DFT results

crystal	case	method	remark	result
amorphous In-Ga mixed oxide with a molar In-to-Ga ratio of 1:5	O atom (bonded to 1 In and 3 Ga; to 1 In and 2 Ga without the defect; 2.50 Å from the defect) at an O vacancy holding one H (charge -1; as H on metal; the missing O was bonded to 3 Ga; nearest metals Ga at 1.9 Å, Ga at 2.1 Å, Ga at 2.2 Å, Ga at 3.2 Å and Ga at 3.3 Å)	r²SCAN	such values missed their lab check; a learned potential made the glass; metals trap two of the electrons, and in HSE06 such forms are almost never as stable as charge +1	electric quadrupole coupling constant C_Q of the O-17 nucleus -2.78 MHz; EFG asymmetry parameter η 0.74
amorphous Ga-Zn mixed oxide with a molar Ga-to-Zn ratio of 1:1	O atom (bonded to 2 Ga and 1 Zn; 3.75 Å from the defect) at an O vacancy (charge +2; the missing O was bonded to 1 Ga and 2 Zn; nearest metals Zn at 2.5 Å, Zn at 2.5 Å, Ga at 2.8 Å, Ga at 3.1 Å and Ga at 3.4 Å)	r²SCAN	such values missed their lab check; a learned potential made the glass; includes a lasting rearrangement of the glass	electric quadrupole coupling constant C_Q of the O-17 nucleus 6.10 MHz; EFG asymmetry parameter η 0.49
amorphous In-Ga mixed oxide with a molar In-to-Ga ratio of 1:2	O atom (bonded to 3 Ga; 2.52 Å from the defect) at interstitial H (charge -1; as a hydroxyl; nearest metals Ga at 2.4 Å, Ga at 2.5 Å, Ga at 2.7 Å, Ga at 2.8 Å and In at 3.2 Å)	r²SCAN	such values missed their lab check; a learned potential made the glass; it may ionize in a larger cell; metals trap two of the electrons, and in HSE06 such forms are almost never as stable as charge +1; the sign means little, as η is near 1	electric quadrupole coupling constant C_Q of the O-17 nucleus -4.50 MHz; EFG asymmetry parameter η 0.98
amorphous In-Zn mixed oxide with a molar In-to-Zn ratio of 1:5	O atom (bonded to 4 Zn; 2.85 Å from the defect) at an O vacancy holding two H (charge +2; as one H on metal and a hydroxyl; the missing O was bonded to 2 In and 2 Zn; nearest metals Zn at 1.9 Å, Zn at 1.9 Å, In at 2.6 Å, In at 2.9 Å and Zn at 3.3 Å)	LAK on r2SCAN geometries	such values missed their lab check; a learned potential made the glass; the sign means little, as η is near 1	electric quadrupole coupling constant C_Q of the O-17 nucleus 2.44 MHz
amorphous In-Zn mixed oxide with a molar In-to-Zn ratio of 1:1	O atom (neighbours Zn at 1.93 Å (which has 4 O), Zn at 1.95 Å (4 O), Zn at 2.17 Å (4 O), In at 2.20 Å (5 O); 2.61 Å from the defect) at an O vacancy (charge +2; the missing O was bonded to 1 In and 3 Zn; nearest metals In at 1.9 Å, Zn at 2.2 Å, Zn at 2.6 Å, Zn at 3.0 Å and Zn at 3.3 Å)	LAK on r2SCAN geometries	such values missed their lab check; a learned potential made the glass; includes a lasting rearrangement of the glass	electric quadrupole coupling constant C_Q of the O-17 nucleus -3.36 MHz; EFG asymmetry parameter η 0.42
amorphous In-Zn mixed oxide with a molar In-to-Zn ratio of 1:2	O atom (bonded to 2 In and 1 Zn; 2.79 Å from the defect) at an O vacancy (charge 0; the missing O was bonded to 2 In and 1 Zn; nearest metals In at 1.6 Å, Zn at 1.6 Å, In at 2.1 Å, Zn at 2.9 Å and Zn at 3.2 Å)	LAK on r2SCAN geometries	such values missed their lab check; a learned potential made the glass	electric quadrupole coupling constant C_Q of the O-17 nucleus 3.99 MHz
amorphous In-Ga-Zn-O (In:Ga:Zn = 1:3:6)	O atom (bonded to 1 Ga and 2 Zn; 3.37 Å from the defect) at an O vacancy holding one H (charge +1; as H on metal; the missing O was bonded to 1 Ga and 3 Zn; nearest metals Ga at 1.7 Å, Zn at 2.0 Å, Zn at 2.1 Å, Zn at 2.6 Å and Zn at 3.4 Å)	LAK on r2SCAN geometries	such values missed their lab check; a learned potential made the glass; the sign means little, as η is near 1	electric quadrupole coupling constant C_Q of the O-17 nucleus -4.87 MHz
amorphous InGaZnO4	O atom (bonded to 1 In, 1 Ga and 1 Zn; to 2 In, 1 Ga and 1 Zn without the defect; 3.15 Å from the defect) at an O vacancy holding one H (charge -1; as H on metal; the missing O was bonded to 1 In, 1 Ga and 1 Zn; nearest metals Zn at 1.7 Å, In at 1.9 Å, Ga at 2.3 Å, Ga at 2.6 Å and Ga at 3.1 Å)	LAK on r2SCAN geometries	such values missed their lab check; a learned potential made the glass; it may ionize in a larger cell; metals trap two of the electrons, and in HSE06 such forms are almost never as stable as charge +1	electric quadrupole coupling constant C_Q of the O-17 nucleus -2.57 MHz
amorphous In-Ga-Zn-O (In:Ga:Zn = 2:1:3)	O atom (bonded to 3 In and 1 Zn; 3.46 Å from the defect) at interstitial H (charge -1; as a hydroxyl; nearest metals Zn at 2.5 Å, Zn at 2.6 Å, In at 2.8 Å, Ga at 3.0 Å and In at 3.2 Å)	HSE06 on r2SCAN geometries	such values missed their lab check; a learned potential made the glass; it may ionize in a larger cell; metals trap two of the electrons, and in HSE06 such forms are almost never as stable as charge +1; includes a lasting rearrangement of the glass	electric quadrupole coupling constant C_Q of the O-17 nucleus 2.61 MHz
amorphous In-Zn mixed oxide with a molar In-to-Zn ratio of 2:1	O atom (bonded to 2 In and 2 Zn at 2.07 to 2.32 Å), sample 4, generated by quenching, no defect introduced	LAK on r2SCAN geometries	such values missed their lab check; a learned potential made the glass	electric quadrupole coupling constant C_Q of the O-17 nucleus -2.08 MHz
amorphous In-Ga-Zn-O (In:Ga:Zn = 1:1:2)	O atom (bonded to 2 Ga and 1 Zn; 3.96 Å from the defect) at an O vacancy holding one H (charge -1; as H on metal; the missing O was bonded to 2 Ga and 1 Zn; nearest metals Ga at 1.5 Å, Ga at 1.7 Å, Zn at 2.1 Å, Zn at 3.2 Å and Zn at 3.4 Å)	HSE06 on r2SCAN geometries	such values missed their lab check; a learned potential made the glass; metals trap two of the electrons, and in HSE06 such forms are almost never as stable as charge +1	electric quadrupole coupling constant C_Q of the O-17 nucleus 5.99 MHz
amorphous Ga-Zn mixed oxide with a molar Ga-to-Zn ratio of 1:5	O atom (bonded to 4 Zn; 2.73 Å from the defect) at an O vacancy with one H 2.6 Å away (charge -1; as H on metal; the missing O was bonded to 1 Ga and 2 Zn; the metals nearest to the vacant site are Zn at 1.4 Å, Zn at 1.5 Å, Zn at 1.8 Å, Ga at 2.5 Å and Zn at 2.9 Å)	r²SCAN	such values missed their lab check; a learned potential made the glass; it may ionize in a larger cell; metals trap two of the electrons, and in HSE06 such forms are almost never as stable as charge +1	electric quadrupole coupling constant C_Q of the O-17 nucleus 3.55 MHz; EFG asymmetry parameter η 0.50
amorphous Ga-Zn mixed oxide with a molar Ga-to-Zn ratio of 2:1	O atom (bonded to 2 Ga and 2 Zn; 2.94 Å from the defect) at interstitial H (charge -1; as H on metal; nearest metals Zn at 1.7 Å, Ga at 1.7 Å, Ga at 2.8 Å, Ga at 3.0 Å and Ga at 3.4 Å)	HSE06 on r2SCAN geometries	such values missed their lab check; a learned potential made the glass; usually not the lowest form at this charge	electric quadrupole coupling constant C_Q of the O-17 nucleus 2.45 MHz
amorphous In-Ga-Zn-O (In:Ga:Zn = 1:4:1)	O atom (bonded to 1 In and 2 Ga; 3.61 Å from the defect) at an O vacancy holding one H (charge +1; as H on metal; the missing O was bonded to 1 In and 2 Ga; nearest metals Ga at 2.0 Å, In at 2.1 Å, Ga at 2.2 Å, Ga at 3.1 Å and In at 3.6 Å)	r²SCAN	such values missed their lab check; a learned potential made the glass	electric quadrupole coupling constant C_Q of the O-17 nucleus 4.59 MHz; EFG asymmetry parameter η 0.67
amorphous In-Ga-Zn-O (In:Ga:Zn = 5:1:6)	O atom (bonded to 2 In and 2 Zn; to 2 In and 3 Zn without the defect; 2.81 Å from the defect) at an O vacancy holding two H (charge 0; as two H on metals; the missing O was bonded to 1 In and 2 Zn; nearest metals Zn at 1.9 Å, In at 2.1 Å, Zn at 2.1 Å, Zn at 2.8 Å and Zn at 3.0 Å)	HSE06 on r2SCAN geometries	such values missed their lab check; a learned potential made the glass; includes a lasting rearrangement of the glass	electric quadrupole coupling constant C_Q of the O-17 nucleus 2.62 MHz
amorphous In-Ga mixed oxide with a molar In-to-Ga ratio of 3:1	O atom (bonded to 3 In and 1 Ga; 2.88 Å from the defect) at an O vacancy holding two H (charge +2; as one H on metal and a hydroxyl; the missing O was bonded to 2 In and 2 Ga; nearest metals Ga at 1.8 Å, In at 2.4 Å, Ga at 2.4 Å, In at 2.4 Å and Ga at 3.4 Å)	HSE06 on r2SCAN geometries	such values missed their lab check; a learned potential made the glass; the sign means little, as η is near 1	electric quadrupole coupling constant C_Q of the O-17 nucleus 2.31 MHz
amorphous In-Ga-Zn oxide (In:Ga:Zn = 2:3:1)	O atom (bonded to 1 In, 2 Ga and 1 Zn at 1.88 to 2.27 Å), defect-free, quenched sample 8	r2SCAN with semicore states	such values missed their lab check; a learned potential made the glass	electric quadrupole coupling constant C_Q of the O-17 nucleus 4.20 MHz
amorphous In-Ga-Zn-O (In:Ga:Zn = 2:1:2)	O atom (bonded to 3 In and 1 Zn; 2.56 Å from the defect) at interstitial H (charge -1; as H on metal; nearest metals Zn at 1.6 Å, In at 2.1 Å, In at 2.6 Å, In at 3.0 Å and In at 3.4 Å)	r²SCAN	such values missed their lab check; a learned potential made the glass; usually not the lowest form at this charge	electric quadrupole coupling constant C_Q of the O-17 nucleus -3.06 MHz; EFG asymmetry parameter η 0.44
amorphous In-Ga-Zn-O (In:Ga:Zn = 3:1:1)	O atom (neighbours Ga at 1.79 Å (which has 4 O), In at 2.06 Å (4 O), Zn at 2.08 Å (5 O); 3.28 Å from the defect) at an O vacancy holding one H (charge -1; as H on metal; the missing O was bonded to 3 In and 1 Ga; nearest metals Ga at 1.6 Å, In at 1.8 Å, In at 2.3 Å, In at 2.7 Å and In at 3.4 Å)	LAK on r2SCAN geometries	such values missed their lab check; a learned potential made the glass; metals trap two of the electrons, and in HSE06 such forms are almost never as stable as charge +1	electric quadrupole coupling constant C_Q of the O-17 nucleus 4.67 MHz; EFG asymmetry parameter η 0.66
amorphous In-Ga-Zn-O (In:Ga:Zn = 1:3:2)	O atom (of a hydroxyl; neighbours Ga at 1.87 Å (which has 4 O), In at 2.20 Å (5 O); H at 0.975 Å; 0.97 Å from the defect) at interstitial H (charge +1; as a hydroxyl; nearest metals Ga at 2.4 Å, In at 2.6 Å, Ga at 2.7 Å, Zn at 2.9 Å and Ga at 3.2 Å)	HSE06 on r2SCAN geometries	such values missed their lab check; a learned potential made the glass	electric quadrupole coupling constant C_Q of the O-17 nucleus -6.28 MHz; EFG asymmetry parameter η 0.82
amorphous Ga-Zn mixed oxide with a molar Ga-to-Zn ratio of 5:1	O atom (bonded to 3 Ga; to 2 Ga and 1 Zn without the defect; 3.01 Å from the defect) at an O vacancy (charge +2; the missing O was bonded to 3 Ga; nearest metals Ga at 2.6 Å, Ga at 2.7 Å, Ga at 2.8 Å, Ga at 3.0 Å and Ga at 3.4 Å)	LAK on r2SCAN geometries	such values missed their lab check; a learned potential made the glass	electric quadrupole coupling constant C_Q of the O-17 nucleus 4.10 MHz
amorphous In-Zn oxide (In:Zn = 5:1)	O atom (bonded to 2 In and 1 Zn; to 3 In and 1 Zn without the defect; 2.88 Å from the defect) at an O vacancy holding one H (charge -1; as H on metal; the missing O was bonded to 4 In; nearest metals In at 1.9 Å, In at 2.0 Å, In at 2.3 Å, In at 2.9 Å and Zn at 3.7 Å)	r²SCAN	such values missed their lab check; a learned potential made the glass; it may ionize in a larger cell; metals trap two of the electrons, and in HSE06 such forms are almost never as stable as charge +1	electric quadrupole coupling constant C_Q of the O-17 nucleus 3.86 MHz; EFG asymmetry parameter η 0.70
amorphous In-Ga-Zn-O (In:Ga:Zn = 5:1:3)	O atom (bonded to 3 In and 1 Zn at 1.94 to 2.36 Å), sample 5, generated by quenching, no defect introduced	LAK on r2SCAN geometries	such values missed their lab check; a learned potential made the glass	electric quadrupole coupling constant C_Q of the O-17 nucleus 2.10 MHz
amorphous In-Ga oxide (In:Ga = 1:1)	O atom (neighbours Ga at 2.01 Å (which has 4 O), In at 2.17 Å (5 O), In at 2.19 Å (6 O), In at 2.22 Å (5 O); 1.63 Å from the defect) at an O vacancy (charge +2; the missing O was bonded to 4 In; nearest metals In at 2.1 Å, In at 2.2 Å, In at 2.2 Å, In at 2.2 Å and Ga at 3.4 Å)	HSE06 on r2SCAN geometries	such values missed their lab check; a learned potential made the glass	electric quadrupole coupling constant C_Q of the O-17 nucleus 2.21 MHz; EFG asymmetry parameter η 0.35